Calculated properties

trigonal K3Be2PaO6 (space group P-3m1) by DFT (r2SCAN) → in-plane electron effective mass m*ab 6.0 mₑ, effective mass of electrons along the crystallographic c axis 7.8 mₑ
SrPd(SO4)2 (space group R-3) by DFT (r2SCAN) → in-plane electron effective mass m*ab 16 mₑ
monoclinic C12H8B2I2 (space group C2/m) by r2SCAN+rVV10 → effective electron mass at 2° to the c direction 0.60 mₑ, electron effective mass along b 2.1 mₑ, electron mass in a direction 2° away from the perpendicular to the b–c plane 4.3 mₑ
rhombohedral Ga2SnBr6 (space group R3) by r2SCAN+rVV10 → in-plane electron effective mass m*ab 0.68 mₑ, effective mass of electrons along the crystallographic c axis 1.7 mₑ
orthorhombic Ag2GeSeS2 (space group Cmc2_1) by DFT (r2SCAN) → effective mass of electrons along the crystallographic c axis 0.12 mₑ, electron effective mass along b 0.19 mₑ, a-axis electron effective mass 0.20 mₑ
monoclinic Na2CaNiF6 (space group P2_1/c) by r2SCAN+U → conduction-band effective mass normal to the (001) plane 15 mₑ, electron effective mass along b 47 mₑ
rhombohedral TbBe3P3 (space group R-3) by DFT (r2SCAN) → in-plane electron effective mass m*ab 0.34 mₑ, effective mass of electrons along the crystallographic c axis 0.90 mₑ
monoclinic ordered Cs0.6Rb0.4Br (space group C2/m) by r2SCAN+rVV10 → electron effective mass along b 0.38 mₑ, electron mass transverse to that direction 0.39 mₑ
LaCrGeO5 (space group Pbam) by r2SCAN+U → electron effective mass along b 0.68 mₑ, a-axis electron effective mass 1.3 mₑ, effective mass of electrons along the crystallographic c axis 3.7 mₑ
KCuPaS3 (space group Cmcm) by DFT (r2SCAN) → a-axis electron effective mass 3.1 mₑ, effective mass of electrons along the crystallographic c axis 9.0 mₑ, electron effective mass along b 14 mₑ
monoclinic Li2Fe2NpO6 (space group C2/m) by r2SCAN+U → electron effective mass along a direction 3° from the reciprocal axis c* 8.8 mₑ, electron effective mass along b 13 mₑ, effective mass mn* for electrons 3° away from the a axis 20 mₑ
monoclinic C14H14ClN3O2 (space group P2_1) by r2SCAN+rVV10 → electron effective mass along b 1.7 mₑ, a-axis electron effective mass 14 mₑ
monoclinic K2Pu3Cl8 (space group C2/m) by r2SCAN+rVV10 → effective mass of electrons along the crystallographic c axis 2.0 mₑ, electron effective mass along b 4.6 mₑ
rhombohedral LiSr3NbO6 (space group R-3c) by DFT (r2SCAN) → in-plane electron effective mass m*ab 2.1 mₑ, effective mass of electrons along the crystallographic c axis 1.0 mₑ
monoclinic MgBe2Se3 (space group Cc) by DFT (r2SCAN) → electron mass in a direction 35° away from the perpendicular to the b–c plane 0.32 mₑ, electron effective mass along b 0.34 mₑ, effective electron mass at 35° to the c direction 0.58 mₑ
tetragonal LaAcNpN4 (space group I4mm) by DFT (r2SCAN) → in-plane electron effective mass m*ab 0.80 mₑ, effective mass of electrons along the crystallographic c axis 0.89 mₑ
monoclinic Cu2HgI3Br (space group Cm) by r2SCAN+rVV10 → electron effective mass along b 0.19 mₑ, effective mass mn* for electrons 4° away from the a axis 0.29 mₑ, electron effective mass along a direction 4° from the reciprocal axis c* 0.34 mₑ
trigonal Ac3Cu2AlO9 (space group P-3m1) by DFT (r2SCAN) → in-plane electron effective mass m*ab 0.70 mₑ, effective mass of electrons along the crystallographic c axis 0.81 mₑ
orthorhombic CsBiZnTe3 (space group Cmcm) by r2SCAN+rVV10 → effective mass of electrons along the crystallographic c axis 0.045 mₑ, a-axis electron effective mass 0.81 mₑ
tetragonal MnGe4Se5 (space group I4) by DFT (r2SCAN) → in-plane electron effective mass m*ab 0.34 mₑ, effective mass of electrons along the crystallographic c axis 0.28 mₑ
CuScS2 (space group P3m1) by DFT (r2SCAN) → in-plane electron effective mass m*ab 0.80 mₑ, effective mass of electrons along the crystallographic c axis 1.0 mₑ
triclinic C20H17N3O3 (space group P1) by r2SCAN+rVV10 → electron effective mass along an axis tilted 9 degrees from [11−1] 5.5 mₑ, electron effective mass along an axis tilted 6 degrees from [011] 31 mₑ
monoclinic BaMgB2O5 (space group C2) by DFT (r2SCAN) → electron effective mass along a direction 28° from the reciprocal axis c* 0.46 mₑ, electron effective mass along an axis tilted 2 degrees from [10−1] 0.58 mₑ, electron effective mass along b 0.59 mₑ
tetragonal LiSrNb2O6F (space group I-4m2) by DFT (r2SCAN) → in-plane electron effective mass m*ab 0.38 mₑ
orthorhombic Li3Ni2F7 (space group Cmc2_1) by r2SCAN+U → effective mass of electrons along the crystallographic c axis 23 mₑ, a-axis electron effective mass 25 mₑ, electron effective mass along b 36 mₑ
monoclinic C4H11NO2 (space group P2_1/c) by r2SCAN+rVV10 → electron effective mass along an axis tilted 11 degrees from [10−1] 0.88 mₑ, electron effective mass along b 1.4 mₑ, electron effective mass along an axis tilted 24 degrees from [101] 1.5 mₑ
tetragonal PmYNb2O8 (space group I-4) by DFT (r2SCAN) → in-plane electron effective mass m*ab 2.3 mₑ, effective mass of electrons along the crystallographic c axis 30 mₑ
trigonal NaAgMoCl6 (space group P-31c) by r2SCAN+U → in-plane electron effective mass m*ab 4.0 mₑ, effective mass of electrons along the crystallographic c axis 3.3 mₑ
trechmannite AgAsS2 by DFT (r2SCAN) → in-plane electron effective mass m*ab 2.6 mₑ, effective mass of electrons along the crystallographic c axis 0.93 mₑ
trigonal TlCrTeO6 (space group P-31c) by DFT (r2SCAN) → in-plane electron effective mass m*ab 0.33 mₑ, effective mass of electrons along the crystallographic c axis 0.29 mₑ
hexagonal EuMnOS (space group P6_3mc) by DFT (r2SCAN) → in-plane electron effective mass m*ab 2.1 mₑ, effective mass of electrons along the crystallographic c axis 1.1 mₑ
tetragonal BaPd2S3 (space group P4_12_12) by DFT (r2SCAN) → in-plane electron effective mass m*ab 1.3 mₑ, effective mass of electrons along the crystallographic c axis 0.51 mₑ